At the PET-MAD-S 1.6 (machine-learned potential) level, Sn2AsP [Amm2] shows a G_Hill of 34.34 GPa, a Hill-averaged Young's modulus of 86.90 GPa, a Poisson's ratio (Voigt–Reuss–Hill average) of 0.265, an aggregate compressional wave velocity VP of 4.223 km s⁻¹, a shear sound speed (polycrystalline) of 2.387 km s⁻¹ and a θD from elastic constants of 275.4 K.